DFT results

compound	space group	case	method	surface energy σ [J/m²]
Ta2Co3Cu3	Cm	(010)-oriented surface, 5.4 Å film	PET-OMat-S (machine-learned potential)	2.4